- B4AsN3 in P-43m: PBE volume 7.8 Å³/atom